Simulation summary

Ba6Rh2AsI3 in C2/m; r2SCAN+rVV10; field gradient Vzz (Rh) -0.89 ×10²¹ V/m²; field gradient's asymmetry (Rh) 0.05; field gradient Vzz (As) 4.06 ×10²¹ V/m²; field gradient's asymmetry (As) 0.04; quadrupole coupling size (As) 30.6 MHz; highest NQR line (As) 15.3 MHz
CsIrP4O12 in P21; r²SCAN; field gradient Vzz (Cs) -7.72 ×10²¹ V/m²; field gradient's asymmetry (Cs) 0.97; quadrupole coupling size (Cs) 0.640 MHz; highest NQR line (Cs) 0.123 MHz